Computed values

r²SCAN+rVV10 run on In2ScAlN4 (Cm, #8), -2% uniaxial deformation along [100] finished: average volume per atom = 13.7 A^3/atom
BLYP run on tetragonal double perovskite Sr2CdWO6 finished: calculated smallest valence-to-conduction band gap at the same k-point = 3.062 eV
r²SCAN+D3(BJ) run on TeBr2 (P42/mnm) finished: average volume per atom = 42.3 A^3/atom
PET-OMat-S (machine-learned potential) run on ordered Sn0.25Si0.75 (P-4m2, #115), +3% (001) biaxial strain, out-of-plane dimension fixed finished: strain energy E_s = 20.54 meV/atom, average in-plane stress (tensile positive) = 4.277 GPa
DFT (PBE) run on ordered Sr0.5Ca0.5H2 (Pmn21, #31) finished: calculated E_gap = 2.96 eV
DFT (PBE) run on Hf8O13 (R-3), +0.8% biaxial strain in the (10-10) plane finished: strain energy E_s = 1.137 meV/atom, average in-plane stress (tensile positive) = 1.776 GPa
vdW-DF-cx run on ZrSnS2Se2 (P-3m1, #164) finished: electron effective mass = 0.44 m_0
DFT (PBEsol) run on CaCuP (P63/mmc, #194) finished: average volume per atom = 17.8 A^3/atom
DFT (r2SCAN) run on NbSe2, sheet (remark: without LO-TO splitting) finished: top zone-centre optical mode = 293 cm-1
LAK run on MgGe2HfO5 (P3m1, #156) finished: calculated E_gap = 1.26 eV
r²SCAN+rVV10 run on CdI2-type FeBr2 finished: DOS near E_F (about ±0.2 eV) = 0.813 states/eV per atom, average band velocity magnitude at E_F = 1.574 10⁵ m/s, spin polarisation of the electronic states near the Fermi level = -100 %, highest spin magnetic moment among all atomic sites = 3.577 μB; vs experiment: ordered moment 4.4 μB (hexagonal, for Fe, neutron diffraction)
AM05 run on ordered Si0.5Ge0.5 (Pmma, #51), ε_biax = -3% in the (010) plane finished: strain energy E_s = 22.31 meV/atom, average in-plane stress (tensile positive) = -5.498 GPa